orthorhombic CdZn2Te2Se (space group Cmc21) by r2SCAN+rVV10 -> total magnetic moment per atom 0.00 Bohr magnetons per atom
Hf3SiC (space group Cmcm) by DFT (r2SCAN) -> total magnetic moment per atom 0.00 Bohr magnetons per atom
ScTi7Ta8C16 (space group P-1) by DFT (r2SCAN) -> total magnetic moment per atom 0.00 Bohr magnetons per atom
rhombohedral InAsO3 (space group R-3) by HSE06+D3 -> total magnetic moment per atom 0.00 Bohr magnetons per atom
hexagonal MoRu3 (space group P-6m2) by DFT (LDA) -> total magnetic moment per atom 0.00 Bohr magnetons per atom
tetragonal MgCoO2 (space group P4/mmm) by r2SCAN+U+rVV10 -> total magnetic moment per atom 0.00 Bohr magnetons per atom
cubic ordered Ga0.875Al0.125As (space group F-43m) by hybrid DFT (HSE06) -> total magnetic moment per atom 0.00 Bohr magnetons per atom
Li2HgSiSe4 (space group Pmn21) by r2SCAN+rVV10 -> total magnetic moment per atom 0.00 Bohr magnetons per atom